[DFT (PBE)] rock-salt TaC [Fm-3m] (remark: doubtful): density of states within about 0.4 eV of the Fermi energy = 0.310 states/eV per atom
[LAK] ScPbSe2 [P4/mmm]: density of states within about 0.4 eV of the Fermi energy = 0.587 states/eV per atom
[DFT (PBE)] SnW3O8 [Immm]: density of states within about 0.4 eV of the Fermi energy = 0.446 states/eV per atom
[DFT (PBE)] Al [I4/mmm]: density of states within about 0.4 eV of the Fermi energy = 0.386 states/eV per atom
[LAK] CrMo [Pm-3m]: density of states within about 0.4 eV of the Fermi energy = 0.568 states/eV per atom, enthalpy of mixing ΔH_mix with respect to pure Im-3m chromium and Im-3m molybdenum = 46.06 meV per atom
[DFT (r2SCAN)] HfNbC2 [P4/mmm], 1 + 1 superlattice: density of states within about 0.4 eV of the Fermi energy = 0.277 states/eV per atom, isotropic shear modulus μ (Hill approximation) = 210.5 GPa, E_VRH = 504.3 GPa, Drude plasma energy ħω_p averaged over directions = 6.207 eV, Drude ħω_p (ab-plane component) = 5.955 eV, c-axis Drude plasma frequency = 6.681 eV
[PBE+SOC] rock-salt zirconium nitride: density of states within about 0.4 eV of the Fermi energy = 0.322 states/eV per atom
[DFT (PBEsol)] FeAg [P4/mmm]: density of states within about 0.4 eV of the Fermi energy = 0.909 states/eV per atom, spin polarization near the Fermi level = -66.92 %, highest spin moment of any atom = 2.799 μ_B
[DFT (PBE)] Nb2MoB6 [R-3m]: density of states within about 0.4 eV of the Fermi energy = 0.411 states/eV per atom, isotropic shear modulus μ (Hill approximation) = 188.7 GPa, E_VRH = 465.1 GPa, maximum phonon frequency at Γ (simulation cell) = 819.8 cm⁻¹, alloy formation enthalpy from the P6/mmm parent compounds NbB2 and MoB2 = 4.260 meV per atom, polycrystalline Poisson's ratio ν (Hill average) = 0.232
[DFT (LDA)] Y3PbS4 [Pm-3m]: density of states within about 0.4 eV of the Fermi energy = 0.411 states/eV per atom, isotropic shear modulus μ (Hill approximation) = 45.65 GPa, E_VRH = 118.0 GPa, maximum phonon frequency at Γ (simulation cell) = 268.9 cm⁻¹, alloy formation enthalpy from the Fm-3m parent compounds YS and PbS = 105.2 meV per atom, polycrystalline Poisson's ratio ν (Hill average) = 0.292
[DFT (PBEsol)] hexagonal niobium diboride: density of states within about 0.4 eV of the Fermi energy = 0.324 states/eV per atom, isotropic shear modulus μ (Hill approximation) = 211.8 GPa, E_VRH = 515.3 GPa, second-order elastic constant C11 = 609.0 GPa, second-order elastic constant C12 = 123.5 GPa, second-order elastic constant C13 = 205.1 GPa; vs experiment: Young's modulus 637 GPa (ε, AlB2 type)
[DFT (LDA)] Ag [Fm-3m]: density of states within about 0.4 eV of the Fermi energy = 0.269 states/eV per atom
[revPBE] B1 scandium nitride: density of states within about 0.4 eV of the Fermi energy = 0.034 states/eV per atom
[DFT (PBE)] AlB2-type yttrium diboride: density of states within about 0.4 eV of the Fermi energy = 0.329 states/eV per atom
[DFT (PBE)] RuRhAl2 [P4/mmm], 2 + 2 superlattice: density of states within about 0.4 eV of the Fermi energy = 0.426 states/eV per atom
[DFT (LDA)] antifluorite magnesium plumbide: density of states within about 0.4 eV of the Fermi energy = 0.111 states/eV per atom